Calculated properties

AlW₃Mo₄ in Pmmm, orthorhombic
functional: r²SCAN+SOC
density of states within about 0.2 eV of the Fermi energy: 0.736 states/eV per atom

SiSn in Cm, monoclinic, under an applied pressure of 3 GPa
functional: DFT (r2SCAN)
density of states within about 0.2 eV of the Fermi energy: 0.035 states/eV per atom

VWRuC in P-6m2
functional: SCAN
density of states within about 0.2 eV of the Fermi energy: 0.568 states/eV per atom

Ru₂MoNb₃ in Cmmm, orthorhombic
functional: AM05
density of states within about 0.2 eV of the Fermi energy: 0.773 states/eV per atom